- ordered In0.25Ga0.75N (P-43m), uniaxial strain ε = +1% along [110]: DFT (PBEsol) ΔE vs. the undeformed cell 0.754 meV per atom, applied uniaxial stress (σ > 0 for tension) 2.289 GPa
- CaSbO2Cl (P21/m), under biaxial strain of +1% in the (001) plane: PET-MAD-S 1.6 (machine-learned potential) ΔE vs. the undeformed cell 1.033 meV per atom, average in-plane stress (tensile positive) 0.857 GPa
- zinc-blende InSb (F-43m), under biaxial strain of +3% in the (111) plane: DFT (PBEsol) ΔE vs. the undeformed cell 15.99 meV per atom, average in-plane stress (tensile positive) 2.385 GPa
- C54 TiSi2 (Fddd), -2.4% uniaxial strain along [100]: MACE-MPA-0 (machine-learned potential) ΔE vs. the undeformed cell 6.076 meV per atom, applied uniaxial stress (σ > 0 for tension) -5.912 GPa
- ordered GeS0.5Se1.5 (Cm), (001) plane strained biaxially by -3.6%, remaining dimensions unchanged: SevenNet-l3i5+D3(BJ) (machine-learned potential) (remark: doubtful: it relaxed to a cell whose proportions differ from the given one's by over 8%) ΔE vs. the undeformed cell 14.84 meV per atom, average in-plane stress (tensile positive) -2.678 GPa
- ZrGe (Cmcm), -1.5% biaxial strain in the (001) plane: PET-OMAD-S (machine-learned potential) ΔE vs. the undeformed cell 5.961 meV per atom, average in-plane stress (tensile positive) -3.445 GPa
- Al4N3P (Cm), shear strain of +1.5% between the [010] and [100] directions: GAM ΔE vs. the undeformed cell 0.807 meV per atom, shear stress τ 1.349 GPa
- Sr2Ag2AsPO8 (Amm2), uniaxial strain ε = -1% along [010]: PET-MAD-S 1.6 (machine-learned potential) ΔE vs. the undeformed cell 0.448 meV per atom, applied uniaxial stress (σ > 0 for tension) -0.947 GPa
- LaScIn2O6 (R-3), uniaxial strain ε = +0.8% along [11-20]: r2SCAN+rVV10 ΔE vs. the undeformed cell 0.544 meV per atom, applied uniaxial stress (σ > 0 for tension) 1.454 GPa
- TaRh2 (Cmcm), under biaxial strain of -2.4% in the (010) plane: SevenNet-l3i5 (machine-learned potential) ΔE vs. the undeformed cell 15.70 meV per atom, average in-plane stress (tensile positive) -7.286 GPa
- Rh4Bi4Se3S (R3), uniaxial strain ε = +0.8% along [11-20]: DFT (PBEsol) ΔE vs. the undeformed cell 0.585 meV per atom, applied uniaxial stress (σ > 0 for tension) 1.156 GPa
- Pt3Au2Cu (P-3m1), -1.5% uniaxial strain along [1-100]: SevenNet-l3i5 (machine-learned potential) ΔE vs. the undeformed cell 1.739 meV per atom, applied uniaxial stress (σ > 0 for tension) -2.342 GPa
- ordered Mg0.5Hg0.5S (R-3m), under biaxial strain of +1% in the (0001) plane: r2SCAN+D3(BJ) ΔE vs. the undeformed cell 1.154 meV per atom, average in-plane stress (tensile positive) 0.768 GPa
- YScGe2O7 (C2), under biaxial strain of -2.4% in the (001) plane: r2SCAN meta-GGA ΔE vs. the undeformed cell 9.653 meV per atom, average in-plane stress (tensile positive) -5.000 GPa
- RbAg2AuS2 (C2/m), under biaxial strain of +0.8% in the (010) plane: DFT (PBEsol) ΔE vs. the undeformed cell 0.243 meV per atom, average in-plane stress (tensile positive) 0.176 GPa
- BaGaAlSe4 (P4/nbm), under biaxial strain of +1.5% in the (001) plane: rev-vdW-DF2 ΔE vs. the undeformed cell 2.326 meV per atom, average in-plane stress (tensile positive) 0.832 GPa
- 3R-WS2 (R3m), shear strain of +2.4% between the [11-20] and [1-100] directions: r2SCAN+D3(BJ) ΔE vs. the undeformed cell 3.197 meV per atom, shear stress τ 2.375 GPa
- zinc-blende BeS, (111) plane strained biaxially by +2%, remaining dimensions unchanged: MACE-MPA-0 (machine-learned potential) ΔE vs. the undeformed cell 8.944 meV per atom, average in-plane stress (tensile positive) 4.621 GPa
- MoSi2-type Au2Al (I4/mmm), under biaxial strain of +2% in the (110) plane: HSE06 hybrid DFT (remark: doubtful) ΔE vs. the undeformed cell 4.477 meV per atom
- Y2BiO2 (I4/mmm), uniaxial strain ε = +4.5% along [100]: HSE06 hybrid DFT (remark: doubtful) ΔE vs. the undeformed cell 11.81 meV per atom
- BiGaO3 (Pcca), under biaxial strain of +0.75% in the (010) plane: DFT (PBEsol) ΔE vs. the undeformed cell 0.562 meV per atom, average in-plane stress (tensile positive) 0.857 GPa
- ordered Mg0.6Zn0.4Se (I-4m2), uniaxial strain ε = +1% along [110]: MACE-MPA-0 (machine-learned potential) ΔE vs. the undeformed cell 0.265 meV per atom, applied uniaxial stress (σ > 0 for tension) 0.336 GPa
- HgSnSe (Cmme), (001) plane strained biaxially by +2%, remaining dimensions unchanged: DFT-LDA (remark: doubtful) ΔE vs. the undeformed cell 8.396 meV per atom
- tetragonal BaO2 (I4/mmm), +3% shear strain between [001] and [110]: DFT (PBEsol) ΔE vs. the undeformed cell 1.403 meV per atom, shear stress τ 0.940 GPa
- chalcopyrite CdGeAs2 (I-42d), uniaxial strain ε = +3% along [110]: DFT (PBEsol) ΔE vs. the undeformed cell 5.024 meV per atom, applied uniaxial stress (σ > 0 for tension) 2.107 GPa
- BaRuAs (P4/nmm), under biaxial strain of -2% in the (001) plane: PET-OMat-S (machine-learned potential) ΔE vs. the undeformed cell 7.746 meV per atom, average in-plane stress (tensile positive) -2.093 GPa
- ordered MgSe0.2Te0.8 (I-4m2), under biaxial strain of -1% in the (001) plane: PBEsol+D3 ΔE vs. the undeformed cell 0.763 meV per atom, average in-plane stress (tensile positive) -0.370 GPa
- Be2Hg4TeSe5 (Cm), under biaxial strain of -1.5% in the (001) plane: r2SCAN meta-GGA ΔE vs. the undeformed cell 3.890 meV per atom, average in-plane stress (tensile positive) -1.647 GPa
- cubic NbC, under biaxial strain of +2% in the (110) plane: r2SCAN+D3(BJ) (remark: doubtful) ΔE vs. the undeformed cell 17.10 meV per atom
- MgAlIn2 (I-4m2), under biaxial strain of -3% in the (001) plane: DFT-LDA (remark: doubtful) ΔE vs. the undeformed cell 5.399 meV per atom
- KF (Fm-3m), (111) plane strained biaxially by +1.6%, remaining dimensions unchanged: DFT (PBEsol) ΔE vs. the undeformed cell 1.439 meV per atom, average in-plane stress (tensile positive) 1.137 GPa
- Ba4P2O (Cmce), -1% biaxial strain in the (001) plane: optB88-vdW ΔE vs. the undeformed cell 1.153 meV per atom, average in-plane stress (tensile positive) -0.592 GPa